tetragonal SrCaS₂ (P4/mmm) by r2SCAN+SOC -> r²SCAN bandgap including SOC 2.79 eV
monoclinic Li₃Pm₂TmSe₆ (C2/m) by r2SCAN (remark: 4f levels left out) -> calculated minimum direct band gap 2.36 eV
TlPb2MnCl8 (P2/m) by r2SCAN+U+rVV10 -> number of 3d electrons per manganese atom in filled states 5.2, Mn 3d-band center vs. VBM (occupied states) -3.53 eV, number of 3p electrons per chlorine atom in filled states 5.5, Cl 3p-band center vs. VBM (occupied states) -2.81 eV
orthorhombic Fe₂OF₃ (Cmcm) by r2SCAN+U -> average QTAIM charge of Fe 1.80 e, average QTAIM charge of O -1.24 e, average QTAIM charge of F -0.79 e
KRuV2O8 (C2/m) by HSE06 -> calculated band-gap energy 2.17 eV
monoclinic cesium trifluoromethoxide (P2₁/c) by r2SCAN -> zz component of the O electric-field-gradient tensor in its principal axis system 11.7 ×10²¹ V/m², O quadrupolar asymmetry parameter ηQ 0.06, O quadrupolar coupling magnitude 7.26 MHz, highest pure quadrupole resonance frequency of oxygen 2.18 MHz
rhombohedral Sc₅Al₂ (R-3m) by r2SCAN -> atomic volume 21.5 Å³ per atom
D019 TiCo₃ by r2SCAN -> μ_Ti -0.60 μB, μ_Co 1.44 μB
C15 CaPd₂ by r2SCAN -> interband part of Im ε(ω) at a photon energy of 3 eV 10, interband part of Im ε(ω) at a photon energy of 5 eV 4.5
TlSmSiSe4 (P21/m) by r2SCAN+rVV10 -> effective electron mass in the b direction 0.52 m₀, electron effective mass at 2° from the a axis 0.60 m₀, electron effective mass at 2° from the normal to the ab plane 1.4 m₀
monoclinic AgCu₂F₄ (C2/c) by r2SCAN -> shortest Cu–F distance 1.95 Å, shortest Ag–F distance 2.51 Å
Ni5Ge (Cmmm) by r2SCAN (remark: metallic, and in good metals electrons carry most of the heat) -> Pugh's ratio B/G 2.37, compressional wave velocity 5.93 km/s, speed of sound (transverse waves) 3.08 km/s, average sound velocity 3.45 km/s, Debye temperature 463 K, κ_min 1.4 W/mK